Crystal & Symmetry & Functional & Remark & K$_0$ [GPa] \\
\hline
V$_5$WN$_6$ & P$\bar{6}$2m, #189 & PBEsol & - & 370 \\
Nb$_2$CSb MAX phase & - & PBEsol & - & 190 \\
Cd6TeSe5 & Cm & PET-OMat-S (machine-learned potential) & - & 42 \\
In$_2$Au$_4$PBi & I4/mmm, #139 & PBEsol & - & 88 \\
W2IrRu & P4/mmm & PBEsol & - & 347 \\
CuAlSSe & Cc, #9 & PBEsol & - & 82 \\
MgYPdCu & F$\bar{4}$3m, #216 & PBEsol & - & 87 \\
Na$_2$LiPSe$_4$ & I$\bar{4}$, #82 & PET-OMat-S (machine-learned potential) & doubtful: the cell is unstable against strain in DFT & 23 \\
TaZnGaMg & I-4m2 & HSE06 & - & 108 \\
Ga$_2$AlPSb$_2$ & P3m1, #156 & PBEsol & - & 59 \\
AgCu$_2$VSe$_4$ & P$\bar{4}$2m, #111 & PBEsol & - & 35 \\
Ag3Cd2BiO6 & C2/m & MACE-MPA-0 (machine-learned potential) & - & 83 \\
Hf$_2$TaAlC$_4$ & Pmmm, #47 & PBEsol & - & 252 \\
Ba$_3$SrAu$_2$O$_4$Cl$_2$ & Cm, #8 & PBEsol & - & 48 \\
Cu$_2$HgIn$_2$Se$_3$S$_2$ & Cm, #8 & PET-OMAD-S (machine-learned potential) & - & 61 \\
Be$_3$Zn$_5$S$_8$ & P3m1, #156 & PBEsol & - & 84 \\
Pd$_9$CdIn$_2$ & P$\bar{3}$m1, #164 & PBEsol & - & 171 \\
LaY$_2$NO$_2$ & P$\bar{3}$m1, #164 & PBEsol & - & 156 \\
Ti$_8$CN & Fm$\bar{3}$m, #225 & HSE06 & - & 168 \\
Ga3Al2P4As & R3m & PET-MAD-S 1.6 (machine-learned potential) & - & 76 \\
Ba2Pb2P2O & I4/mmm & HSE06 & - & 50 \\
Sc4InN5 & Immm & PET-OMAD-S (machine-learned potential) & - & 197 \\
W$_3$Mo$_3$Al$_2$C$_4$ & P3m1, #156 & PET-MAD-S 1.6 (machine-learned potential) & - & 224 \\
V$_4$SiC$_2$S & P$\bar{6}$m2, #187 & PET-OMat-S (machine-learned potential) & - & 186 \\
BaLa$_2$O$_2$ & I4/mmm, #139 & BLYP & doubtful: it relaxed to a cell whose proportions differ from the given one's by over 8% & 25 \\
HfMoGa & I4mm & HSE06 & - & 163 \\
La2RuSe & R-3m & PBEsol & - & 72 \\
ZnMoN$_2$ & P6$_3$/mmc, #194 & PBEsol & - & 276 \\
AgInSnS4 & I-4 & LDA & - & 37 \\
Rb$_4$SnP$_2$ & R$\bar{3}$m, #166 & PBEsol & - & 12 \\
Ba$_2$NiZnAs$_2$ & P$\bar{6}$m2, #187 & PBEsol & - & 55 \\
Nb4B2SnGe & P-6m2 & PET-MAD-S 1.6 (machine-learned potential) & - & 159 \\